DFT results

With r²SCAN, we obtain for Hf6Fe5Co in No. 71 a net magnetization of 0.00 Bohr magnetons per atom. With r²SCAN, we obtain for Na2Sb2(C2O4)F6 in C2/c a splitting of the top two valence bands of 0.01 eV. Calculations on Bi2GeSe4 in No. 166 with r2SCAN shifted to the HSE06 gap with spin–orbit coupling yield an ordinary refractive index at 589 nm of 5.01 and a refractive index nc at 589 nm of 5.39. With r2SCAN+rVV10, we obtain for ReOCl4 in No. 14 a computed energy band gap of 1.19 eV. Calculations on BaCuSi in No. 198 with r²SCAN yield a σ_abs/V for a small spherical nanoparticle in water at λ = 400–700 nm of 16 μm²/μm³ and a σ_abs/V for a small spherical nanoparticle in water at λ = 700–1350 nm of 6.2 μm²/μm³. With r2SCAN+U, we obtain for LaBi3Cr4O12 in No. 6 an electric field gradient (EFG) Vzz at lanthanum nuclei of 9.78 ×10²¹ V/m², an asymmetry parameter η of the La EFG tensor of 0.95, a magnitude of the La quadrupole coupling constant of 48.7 MHz and a frequency of the uppermost La NQR line of 9.43 MHz. With r2SCAN+rVV10, we obtain for Ba2Pd3SnSb4 in No. 115 an E_form of -0.76 eV/atom. With r2SCAN+rVV10, we obtain for Mg2In2Bi in No. 2 a magnitude of the In quadrupole coupling constant of 127 MHz, a frequency of the uppermost In NQR line of 21.2 MHz, an electric field gradient (EFG) Vzz at bismuth nuclei of 35.8 ×10²¹ V/m², an asymmetry parameter η of the Bi EFG tensor of 0.25, a magnitude of the Bi quadrupole coupling constant of 365 MHz and a frequency of the uppermost Bi NQR line of 60.6 MHz. Calculations on Sr2MgZn3Ge4 in P-4m2 with r²SCAN yield an E_form of -0.45 eV/atom. Calculations on La2PdZn3 in Pmm2 with r²SCAN yield a bulk elastic modulus of 64 GPa. With r²SCAN, we obtain for NaCeClF4 in No. 12 a r2SCAN gap without SOC of 1.15 eV. With r²SCAN, we obtain for Na3Mn3CrS8 in No. 166 a manganese 3d density of states at the Fermi energy per eV per manganese atom of 0.49, a chromium 3d density of states at the Fermi energy per eV per chromium atom of 0.13 and a sulfur 3p density of states at the Fermi energy per eV per sulfur atom of 0.33.